Relaxed structures from a DFT study of an As vacancy near the interface of Al2O3 on Ga-terminated GaAs(001)

They can include metastable forms and reference structures, such as a clean host or a free molecule. Learned potentials proposed many of the starting structures, and made any amorphous part.

A periodic cell (Al56As47Ga56H2O95, charge -4, net moment 1 μB), relaxed in r2SCAN:
256
Lattice="11.3358 0 0 0 11.3358 0 -0.0466 0.1965 31.2178" pbc="T T T"
Ga 8.611 8.744 0.137
O 1.76 4.106 0.221
Ga 8.169 2.757 0.309
Ga 2.531 8.814 0.276
Ga 5.791 5.501 0.375
Ga 0.106 11.259 0.352
Ga 5.232 0.489 0.529
Ga 2.841 2.925 1.021
As 9.838 4.278 1.403
As 1.238 7.127 1.5
As 7.052 7.286 1.494
As 4.078 10.059 1.722
As 9.854 10.06 1.749
As 1.331 1.33 1.937
As 6.945 1.455 1.895
As 4.357 4.442 2.001
Ga 8.46 5.737 2.924
Ga 5.578 8.596 3.045
Ga 11.172 2.912 3.051
Ga 2.698 5.872 3.1
Ga 11.278 8.53 3.068
Ga 8.428 0.04 3.248
Ga 2.769 11.345 3.333
Ga 5.686 2.959 3.379
As 1.308 4.337 4.464
As 9.827 7.129 4.473
As 4.158 7.23 4.535
As 9.821 1.531 4.585
As 7.124 4.453 4.581
As 1.282 9.924 4.601
As 6.978 9.945 4.568
As 4.187 1.499 4.653
Ga 11.252 5.74 5.939
Ga 11.221 0.062 5.997
Ga 2.71 2.949 5.982
Ga 8.443 2.968 6.011
Ga 5.598 5.81 5.967
Ga 8.423 8.528 5.99
Ga 2.737 8.581 6.014
Ga 5.607 0.063 6.051
As 1.311 1.494 7.383
As 7.014 1.565 7.38
As 4.172 4.364 7.351
As 9.858 4.36 7.419
As 1.311 7.154 7.396
As 6.97 7.187 7.448
As 4.123 9.998 7.401
As 9.803 10.002 7.414
Ga 2.793 0.149 8.847
Ga 5.497 2.877 8.828
Ga 11.257 2.911 8.825
Ga 2.755 5.743 8.8
Ga 11.245 8.591 8.844
Ga 8.358 0.131 8.857
Ga 8.409 5.748 8.85
Ga 5.534 8.655 8.9
As 9.872 1.482 10.229
As 1.382 4.293 10.185
As 7.013 4.266 10.232
As 4.141 7.142 10.229
As 1.398 9.971 10.249
Ga 7.075 9.954 10.198
As 4.355 1.31 10.286
As 9.81 7.188 10.27
Ga 2.841 2.784 11.483
Ga 5.62 5.749 11.61
Ga 11.303 5.73 11.569
Ga 11.298 11.385 11.648
Ga 8.356 2.754 11.706
Ga 8.38 8.65 11.73
Ga 2.871 8.615 11.765
As 6.892 1.191 12.936
As 4.187 4.24 12.924
As 9.909 4.245 12.924
As 4.525 10.103 12.853
As 1.44 1.462 13.039
As 1.366 7.087 13.056
As 7.013 7.158 13.104
As 9.935 9.938 13.124
Ga 5.597 2.795 14.289
Ga 8.515 5.672 14.267
Ga 3.03 11.37 14.315
Ga 11.31 2.901 14.402
Ga 2.784 5.577 14.377
Ga 8.428 11.343 14.442
Ga 0.044 8.554 14.515
Ga 5.538 8.61 14.507
As 7.022 4.32 15.575
As 9.926 1.422 15.806
As 4.114 7.012 15.8
As 9.85 7.015 15.818
As 1.695 9.923 15.778
As 4.144 1.602 15.941
As 1.36 4.264 15.942
As 7.109 9.92 16.065
Ga 8.259 2.796 16.885
Ga 0.299 0.141 16.954
Ga 5.709 5.716 17.053
Ga 5.804 0.339 17.176
Ga 0.157 5.938 17.285
Ga 8.239 8.03 17.321
Ga 2.783 8.301 17.403
Ga 2.41 2.689 17.556
O 6.985 1.732 17.915
O 6.69 7.13 17.95
O 0.986 7.612 17.881
H 5.074 4.705 18.118
O 1.293 1.246 18.204
O 11.153 10.41 18.42
O 8.701 3.655 18.458
O 4.274 8.365 18.632
O 4.766 11.145 18.66
O 9.516 7.997 18.84
Al 11.229 8.699 18.779
O 11.253 5.067 18.921
O 2.811 3.861 19.005
O 2.206 10.028 19.388
Al 7.546 2.427 19.495
Al 5.853 7.635 19.516
Al 1.085 11.343 19.573
Al 10.019 3.869 19.673
Al 3.876 9.719 19.739
Al 5.234 0.71 20.043
Al 4.406 3.998 20.035
O 6.4 3.771 20.111
Al 1.388 4.73 20.078
O 4.997 6.095 20.236
O 6.933 0.718 20.322
O 9.117 2.317 20.348
O 1.912 6.56 20.278
O 0.325 3.165 20.365
O 7.399 6.929 20.387
Al 8.942 7.701 20.533
O 6.119 9.274 20.461
O 4.379 2.171 20.622
O 0.014 8.576 20.58
Al 7.223 5.228 20.798
O 10.902 11.304 20.778
O 9.05 4.917 20.861
Al 3.506 6.674 21.014
O 1.853 0.93 21.05
O 8.781 9.376 21.098
O 3.821 8.433 21.151
Al 7.361 10.484 21.197
O 4.303 10.972 21.17
O 3.171 4.647 21.268
Al 9.743 1.135 21.373
Al 0.613 7.064 21.398
Al 10.451 9.796 21.555
Al 0.907 2.251 21.706
O 0.334 5.289 21.66
Al 3.433 1.135 21.76
O 9.91 7.146 22.041
O 8.568 0.253 22.236
Al 5.025 9.298 22.181
Al 10.004 5.28 22.378
O 6.766 5.24 22.529
O 10.77 1.854 22.644
O 6.476 10.339 22.837
O 2.13 2.832 22.854
O 3.545 6.555 22.908
Al 2.988 4.523 23.031
O 1.067 7.696 23.009
O 6.023 7.894 23.034
O 6.672 2.151 23.257
O 9.026 3.883 23.32
Al 5.393 6.207 23.323
O 10.768 9.715 23.3
O 3.987 0.89 23.43
Al 7.235 3.833 23.512
O 4.636 4.39 23.636
O 3.722 9.437 23.577
Al 7.647 0.373 23.746
Al 10.656 7.644 23.8
Al 2.664 7.94 23.772
Al 9.841 2.485 24.01
O 10.642 5.852 24.016
Al 7.112 8.902 24.075
O 1.495 0.732 24.274
Al 5.326 1.665 24.264
Al 0.381 10.711 24.449
Al 3.078 10.928 24.436
Al 1.54 2.632 24.615
O 2.034 4.506 24.574
O 8.235 10.22 24.567
O 8.768 7.838 24.66
O 8.752 1.423 24.83
O 11.156 3.121 24.965
O 1.759 9.733 25.004
O 5.286 6.321 25.079
O 6.404 0.53 25.189
O 6.819 4.256 25.16
Al 5.01 4.486 25.423
Al 10.869 4.842 25.394
O 4.678 2.673 25.53
O 2.334 7.23 25.468
O 11.019 8.209 25.543
Al 9.479 9.412 25.482
O 6.092 8.998 25.622
O 10.604 10.813 25.798
O 3.973 11.428 25.922
Al 2.244 5.511 26.034
Al 1.326 8.506 26.216
O 9.38 5.165 26.305
Al 5.842 7.373 26.338
Al 7.79 1.177 26.409
O 2.022 2.346 26.369
Al 5.637 10.571 26.384
Al 8.948 7.128 26.475
Al 3.69 1.753 26.607
O 3.753 4.899 26.649
Al 7.601 4.604 26.734
O 0.616 5.278 26.728
O 7.326 6.544 26.808
O 7.895 2.811 27.022
O 8.85 8.944 27.063
Al 10.534 11.14 27.528
O 6.696 0.184 27.585
O 4.612 7.276 27.592
O 2.065 9.049 27.746
O 9.089 0.752 27.757
Al 0.844 2.342 27.765
O 6.025 4.564 27.788
O 4.793 9.883 27.849
O 0.693 0.597 28.003
O 10.649 3.197 27.963
O 9.946 6.961 27.951
Al 10.386 5.218 28.084
O 4.314 1.686 28.227
Al 4.484 5.579 28.275
Al 8.993 2.671 28.411
Al 3.715 8.564 28.394
O 10.983 9.74 28.47
O 8.582 4.554 28.691
Al 9.615 8.601 28.735
Al 4.742 11.321 28.824
Al 1.383 10.37 28.938
O 2.954 5.483 29.046
O 1.849 2.895 29.094
Al 7.637 11.508 29.226
Al 6.915 4.863 29.303
O 2.959 11.334 29.311
Al 3.096 1.765 29.556
O 0.065 5.361 29.554
O 8.383 9.92 29.672
Al 1.684 4.636 29.782
O 5.623 6.01 29.754
O 8.245 1.877 29.851
O 3.479 8.551 30.066
O 5.961 11.48 30.081
H 10.781 0.957 30.402
O 9.699 7.802 30.388
O 1.129 10.131 30.707
O 6.899 4.226 30.927
O 3.925 2.005 31.057
Ga 10.762 6.316 31.119

A periodic cell (Al56As47Ga56H2O95, charge -3), relaxed in r2SCAN:
256
Lattice="11.3358 0 0 0 11.3358 0 -0.0466 0.1965 31.2178" pbc="T T T"
O 1.753 4.088 0.229
Ga 8.642 8.677 0.186
Ga 8.145 2.724 0.296
Ga 2.557 8.807 0.263
Ga 0.098 11.231 0.34
Ga 5.777 5.477 0.362
Ga 5.243 0.452 0.526
Ga 2.835 2.893 1.017
As 9.799 4.257 1.4
As 1.248 7.129 1.482
As 7.048 7.239 1.503
As 4.074 10.04 1.733
As 9.865 10.034 1.756
As 1.302 1.317 1.924
As 6.951 1.42 1.891
As 4.353 4.414 1.985
Ga 8.439 5.691 2.961
Ga 11.169 2.906 3.067
Ga 2.675 5.817 3.08
Ga 11.272 8.497 3.08
Ga 5.608 8.601 3.052
Ga 2.733 11.324 3.339
Ga 8.425 11.34 3.259
Ga 5.673 2.919 3.367
As 1.302 4.31 4.467
As 9.835 7.077 4.452
As 4.15 7.207 4.468
As 4.169 1.472 4.634
As 9.803 1.51 4.58
As 7.127 4.36 4.592
As 1.256 9.902 4.609
As 6.985 9.928 4.591
Ga 11.238 5.695 5.944
Ga 5.586 5.758 5.892
Ga 2.696 2.899 5.981
Ga 8.511 8.53 5.98
Ga 2.755 8.561 5.976
Ga 5.647 0.128 6.069
Ga 8.365 2.83 6.099
Ga 11.134 11.307 6.053
As 4.165 4.349 7.312
As 1.343 7.124 7.347
As 7.003 7.12 7.321
As 4.164 9.98 7.348
As 1.281 1.452 7.378
As 9.859 4.275 7.399
As 9.648 10.034 7.517
As 7.117 1.343 7.566
Ga 5.619 2.891 8.676
Ga 5.685 8.642 8.738
Ga 11.238 8.613 8.689
Ga 2.761 0.06 8.782
Ga 2.777 5.745 8.77
Ga 8.427 5.72 8.773
Ga 11.163 2.787 8.883
As 9.673 1.263 10.097
As 4.167 1.546 10.147
As 1.348 4.289 10.124
As 9.911 7.132 10.146
As 4.209 7.201 10.146
As 7.018 4.294 10.195
As 1.337 9.988 10.211
Ga 7.052 9.991 10.196
Ga 5.743 0.202 11.455
Ga 8.492 2.81 11.55
Ga 2.752 2.919 11.539
Ga -0.001 5.741 11.517
Ga 8.582 8.684 11.482
Ga 11.254 0.166 11.579
Ga 5.646 5.807 11.557
Ga 2.82 8.612 11.619
As 4.185 4.344 12.909
As 9.914 4.312 12.899
As 7.073 7.294 12.948
As 1.399 1.527 13.037
As 1.365 7.14 13.014
As 4.331 10.095 12.952
As 7.015 1.511 13.105
As 9.958 9.981 13.058
Ga 8.517 5.787 14.188
Ga 2.938 0.165 14.379
Ga 5.53 2.98 14.388
Ga 11.294 2.979 14.399
Ga 2.779 5.668 14.366
Ga 8.457 11.324 14.429
Ga 0.037 8.61 14.479
Ga 5.631 8.649 14.465
As 7.049 4.462 15.574
As 9.902 1.478 15.78
As 4.126 7.126 15.751
As 9.865 7.065 15.798
As 1.66 9.976 15.782
As 1.372 4.321 15.938
As 4.137 1.669 15.971
As 7.117 9.972 16.055
Ga 8.243 2.869 16.868
Ga 0.258 0.188 16.959
Ga 5.703 5.829 17.031
Ga 5.802 0.385 17.184
Ga 0.163 5.977 17.288
Ga 8.262 8.066 17.32
Ga 2.781 8.375 17.412
Ga 2.395 2.73 17.567
O 6.984 1.779 17.887
O 6.694 7.217 17.946
O 0.994 7.651 17.875
H 5.052 4.823 18.065
O 1.274 1.279 18.196
O 11.141 10.439 18.419
O 8.7 3.685 18.453
O 4.268 8.391 18.634
O 4.766 11.182 18.658
O 9.521 8.021 18.838
Al 11.235 8.727 18.788
O 11.255 5.092 18.918
O 2.826 3.882 19.01
O 2.202 10.044 19.361
Al 7.545 2.443 19.482
Al 5.853 7.659 19.529
Al 1.08 11.364 19.569
Al 10.022 3.886 19.669
Al 3.869 9.735 19.754
Al 5.226 0.729 20.06
O 6.386 3.788 20.089
Al 4.399 4.004 20.067
Al 1.386 4.75 20.088
O 4.991 6.111 20.245
O 6.931 0.733 20.307
O 9.121 2.322 20.327
O 1.906 6.577 20.286
O 0.329 3.181 20.355
O 7.401 6.935 20.379
Al 8.944 7.71 20.535
O 6.114 9.291 20.465
O 4.377 2.189 20.649
O 0.011 8.591 20.587
Al 7.22 5.235 20.795
O 10.9 11.311 20.781
O 9.047 4.919 20.863
O 1.85 0.944 21.037
Al 3.499 6.69 21.023
O 8.777 9.382 21.103
O 3.816 8.449 21.155
Al 7.36 10.497 21.199
O 4.29 10.987 21.172
O 3.154 4.656 21.278
Al 9.739 1.147 21.367
Al 0.603 7.073 21.407
Al 10.446 9.807 21.567
Al 0.903 2.263 21.699
O 0.331 5.293 21.663
Al 3.418 1.152 21.78
O 9.911 7.146 22.044
O 8.567 0.261 22.234
Al 5.027 9.299 22.194
Al 10 5.276 22.384
O 6.762 5.232 22.524
O 10.767 1.868 22.636
O 6.479 10.342 22.841
O 2.138 2.817 22.853
O 3.546 6.56 22.914
Al 2.983 4.52 23.04
O 1.064 7.693 23.02
O 6.028 7.891 23.031
O 6.673 2.139 23.262
O 9.023 3.875 23.321
Al 5.393 6.205 23.322
O 10.766 9.711 23.31
O 3.985 0.88 23.44
Al 7.233 3.823 23.508
O 4.634 4.386 23.635
O 3.727 9.431 23.586
Al 7.653 0.363 23.753
Al 10.654 7.634 23.813
Al 2.662 7.938 23.785
Al 9.84 2.48 24.014
O 10.638 5.841 24.025
Al 7.122 8.888 24.078
O 1.492 0.719 24.281
Al 5.331 1.648 24.271
Al 3.078 10.918 24.445
Al 0.379 10.697 24.463
Al 1.54 2.616 24.622
O 2.029 4.492 24.58
O 8.242 10.208 24.573
O 8.769 7.825 24.674
O 8.761 1.408 24.838
O 11.156 3.11 24.974
O 1.761 9.715 25.009
O 5.299 6.307 25.078
O 6.412 0.517 25.201
O 6.823 4.236 25.161
Al 5.014 4.474 25.419
Al 10.874 4.832 25.406
O 4.68 2.663 25.53
O 2.336 7.214 25.474
Al 9.476 9.394 25.501
O 11.019 8.186 25.559
O 6.103 8.979 25.622
O 10.608 10.788 25.818
O 3.979 11.415 25.928
Al 2.246 5.495 26.043
Al 1.329 8.488 26.223
O 9.387 5.146 26.326
Al 5.852 7.355 26.342
Al 7.797 1.153 26.419
O 2.025 2.327 26.378
Al 5.642 10.549 26.38
Al 8.955 7.113 26.5
Al 3.698 1.742 26.612
O 3.759 4.884 26.648
Al 7.606 4.58 26.73
O 0.62 5.262 26.747
O 7.333 6.523 26.819
O 7.911 2.786 27.033
O 8.868 8.922 27.09
O 4.616 7.253 27.589
Al 10.537 11.097 27.551
O 6.701 11.487 27.598
O 2.072 9.029 27.75
O 9.088 0.707 27.783
Al 0.85 2.31 27.775
O 6.034 4.537 27.786
O 4.802 9.858 27.843
O 0.697 0.564 28.012
O 10.659 3.172 27.988
O 9.935 6.93 27.991
Al 10.382 5.188 28.11
O 4.332 1.671 28.23
Al 4.491 5.558 28.271
Al 9 2.644 28.429
Al 3.726 8.545 28.39
O 10.995 9.704 28.503
O 8.595 4.522 28.721
Al 9.636 8.558 28.782
Al 4.773 11.303 28.812
Al 1.401 10.349 28.941
O 1.857 2.861 29.105
O 2.966 5.448 29.052
Al 7.663 11.449 29.234
Al 6.918 4.839 29.301
O 2.983 11.305 29.303
Al 3.112 1.733 29.555
O 0.07 5.343 29.589
O 5.635 5.996 29.745
O 8.406 9.836 29.703
Al 1.696 4.602 29.786
O 8.255 1.837 29.864
O 3.497 8.517 30.062
O 5.982 11.435 30.085
H 10.76 0.908 30.383
O 9.763 7.718 30.465
O 1.15 10.12 30.71
O 6.883 4.195 30.921
O 3.927 1.967 31.064
Ga 10.834 6.246 31.176

A periodic cell (Al56As47Ga56H2O95, charge -2, net moment 1 μB), relaxed in r2SCAN:
256
Lattice="11.3358 0 0 0 11.3358 0 -0.0466 0.1965 31.2178" pbc="T T T"
O 1.751 4.091 0.237
Ga 8.658 8.696 0.179
Ga 8.16 2.741 0.284
Ga 5.79 5.502 0.345
Ga 2.569 8.82 0.254
Ga 0.117 11.251 0.328
Ga 5.264 0.468 0.516
Ga 2.858 2.908 1.006
As 9.812 4.283 1.394
As 1.262 7.147 1.483
As 7.056 7.264 1.496
As 4.095 10.052 1.721
As 9.887 10.056 1.754
As 1.322 1.334 1.917
As 6.963 1.455 1.893
As 4.364 4.445 1.973
Ga 8.45 5.724 2.944
Ga 11.208 2.954 3.032
Ga 5.606 8.605 3.044
Ga 2.692 5.845 3.079
Ga 11.302 8.531 3.076
Ga 8.442 0.034 3.238
Ga 2.761 11.343 3.317
Ga 5.697 2.971 3.36
As 9.864 7.098 4.439
As 9.839 1.558 4.543
As 1.321 4.343 4.476
As 4.154 7.224 4.497
As 4.173 1.522 4.606
As 7.131 4.429 4.601
As 1.314 9.918 4.615
As 6.993 9.95 4.562
Ga 8.468 8.492 5.92
Ga 5.582 0.102 5.995
Ga 11.237 0.082 5.975
Ga 2.726 2.945 5.987
Ga 8.457 2.935 6.036
Ga 11.266 5.736 5.954
Ga 5.593 5.81 5.955
Ga 2.786 8.581 6.035
As 9.799 9.986 7.34
As 1.335 1.49 7.4
As 7.035 1.479 7.386
As 9.873 4.348 7.429
As 4.184 4.357 7.367
As 1.337 7.152 7.401
As 7 7.206 7.384
As 4.219 9.995 7.406
Ga 2.814 0.078 8.811
Ga 11.204 2.846 8.85
Ga 5.588 2.876 8.785
Ga 2.826 5.807 8.826
Ga 8.416 5.792 8.804
Ga 11.218 8.602 8.789
Ga 6.008 9 8.892
Ga 8.029 11.002 8.855
As 9.702 1.316 10.12
As 4.314 7.326 10.114
As 1.36 4.324 10.15
As 7.006 4.322 10.21
As 9.662 7.355 10.246
As 1.353 9.996 10.222
As 4.372 1.318 10.255
Ga 2.812 2.841 11.53
Ga 11.229 5.823 11.514
Ga 11.227 0.091 11.607
Ga 8.407 2.802 11.578
Ga 5.585 5.826 11.566
Ga 2.823 8.568 11.625
Ga 8.027 9.005 11.629
Ga 6.093 10.957 11.604
As 4.152 4.335 12.911
As 9.879 4.3 12.876
As 1.371 1.512 13.007
As 1.331 7.128 13.012
As 6.958 7.259 13.047
As 4.289 10.006 13.031
As 7.004 1.412 13.093
As 9.848 9.975 13.051
Ga 8.491 5.763 14.198
Ga 5.49 2.925 14.348
Ga 2.901 0.162 14.384
Ga 11.279 2.978 14.387
Ga 2.755 5.67 14.398
Ga 11.306 8.583 14.455
Ga 8.473 11.346 14.512
Ga 5.508 8.558 14.604
As 6.995 4.426 15.54
As 1.6 9.961 15.75
As 9.9 1.51 15.819
As 9.831 7.039 15.803
As 1.344 4.302 15.935
As 3.989 7.112 15.908
As 4.121 1.647 15.968
As 7.083 9.947 16.074
Ga 8.222 2.895 16.874
Ga 0.249 0.189 16.955
Ga 5.637 5.768 17.043
Ga 5.81 0.387 17.196
Ga 0.151 5.97 17.293
Ga 8.204 8.027 17.317
Ga 2.386 2.723 17.572
Ga 2.671 8.523 17.608
O 6.982 1.785 17.887
O 6.675 7.13 17.947
O 0.912 7.664 17.896
H 5.074 4.701 18.079
O 1.3 1.241 18.191
O 11.169 10.412 18.418
O 8.691 3.703 18.454
O 4.32 8.391 18.642
O 4.787 11.212 18.677
Al 11.122 8.703 18.789
O 11.251 5.086 18.917
O 9.441 8.008 18.851
O 2.812 3.891 18.994
O 2.302 9.985 19.232
Al 7.548 2.444 19.485
Al 5.832 7.622 19.517
Al 1.122 11.298 19.54
Al 10.027 3.881 19.664
Al 3.991 9.749 19.764
Al 4.394 4.049 20.046
Al 5.221 0.778 20.079
O 6.398 3.78 20.098
Al 1.388 4.749 20.095
O 4.942 6.072 20.217
O 6.929 0.751 20.315
O 9.135 2.312 20.306
O 0.338 3.172 20.347
O 1.895 6.594 20.272
O 7.357 6.919 20.401
O 6.087 9.3 20.449
Al 8.897 7.698 20.562
O -0.01 8.596 20.577
O 4.36 2.224 20.663
Al 7.238 5.21 20.803
O 10.904 11.29 20.769
O 9.053 4.916 20.86
O 1.862 0.889 21.008
Al 3.48 6.696 21.025
O 8.751 9.375 21.111
O 3.823 8.451 21.161
Al 7.342 10.504 21.196
O 4.295 11.011 21.175
Al 9.745 1.133 21.348
O 3.111 4.658 21.264
Al 0.591 7.077 21.395
Al 10.423 9.804 21.575
Al 0.908 2.218 21.665
O 0.324 5.297 21.651
Al 3.407 1.178 21.799
O 9.896 7.142 22.047
O 8.573 0.255 22.227
Al 5.028 9.288 22.218
Al 10.004 5.269 22.384
O 6.769 5.222 22.527
O 10.777 1.85 22.62
O 2.164 2.763 22.818
O 6.479 10.338 22.841
O 3.552 6.555 22.907
Al 2.987 4.493 23.021
O 1.061 7.69 23.009
O 6.037 7.883 23.03
O 6.68 2.123 23.261
O 9.03 3.862 23.313
Al 5.396 6.196 23.317
O 10.761 9.7 23.313
O 3.991 0.865 23.45
Al 7.239 3.808 23.506
O 4.636 4.376 23.619
O 3.732 9.418 23.595
Al 7.662 0.356 23.75
Al 10.655 7.627 23.814
Al 2.659 7.927 23.78
Al 9.849 2.463 23.999
O 10.643 5.832 24.023
Al 7.134 8.876 24.079
O 1.495 0.702 24.277
Al 5.339 1.632 24.272
Al 0.383 10.682 24.464
Al 3.084 10.905 24.45
Al 1.546 2.589 24.607
O 2.036 4.458 24.556
O 8.249 10.2 24.567
O 8.773 7.817 24.677
O 8.768 1.401 24.836
O 11.163 3.095 24.959
O 1.764 9.702 25.009
O 5.302 6.295 25.073
O 6.422 0.507 25.205
O 6.824 4.223 25.157
Al 5.013 4.463 25.406
Al 10.872 4.815 25.399
O 4.686 2.654 25.523
O 2.332 7.195 25.463
Al 9.482 9.389 25.502
O 11.022 8.178 25.561
O 6.111 8.969 25.62
O 10.612 10.783 25.819
O 3.986 11.404 25.934
Al 2.249 5.473 26.018
Al 1.336 8.473 26.223
O 9.391 5.138 26.326
Al 5.855 7.345 26.336
Al 7.801 1.151 26.417
O 2.032 2.316 26.371
Al 5.65 10.538 26.379
Al 8.96 7.105 26.499
Al 3.705 1.736 26.608
O 3.76 4.874 26.64
Al 7.607 4.574 26.722
O 0.628 5.245 26.733
O 7.337 6.514 26.816
O 7.921 2.784 27.034
O 8.873 8.916 27.092
O 4.616 7.245 27.581
Al 10.545 11.094 27.551
O 6.7 11.49 27.604
O 2.084 9.023 27.747
O 9.09 0.7 27.79
Al 0.862 2.307 27.77
O 6.044 4.531 27.791
O 4.821 9.85 27.848
O 0.706 0.561 28.012
O 10.671 3.169 27.985
O 9.944 6.924 27.991
Al 10.394 5.182 28.104
O 4.346 1.675 28.225
Al 4.502 5.549 28.262
Al 9.011 2.649 28.428
Al 3.738 8.541 28.389
O 11.007 9.702 28.503
O 8.613 4.52 28.728
Al 9.649 8.555 28.775
Al 4.803 11.308 28.799
Al 1.417 10.351 28.93
O 1.865 2.853 29.108
O 2.999 5.421 29.075
Al 7.682 11.456 29.228
Al 6.936 4.851 29.295
O 3.005 11.302 29.299
Al 3.129 1.73 29.549
O 0.087 5.347 29.584
O 5.661 6.018 29.734
O 8.422 9.844 29.706
Al 1.708 4.593 29.787
O 8.273 1.847 29.87
O 3.504 8.505 30.063
O 6.001 11.447 30.087
H 10.772 0.934 30.383
O 9.776 7.727 30.467
O 1.163 10.135 30.707
O 6.898 4.216 30.923
O 3.942 1.976 31.062
Ga 10.852 6.26 31.161
